* Au (gold), substitutional molybdenum (MoAu): r²SCAN local moment on the solute 2.5 μB, change in the total moment from the defect 3.4 μB
* hcp cobalt metal, substitutional zirconium (ZrCo): PBEsol local moment on the solute -0.3 μB, change in the total moment from the defect -4.8 μB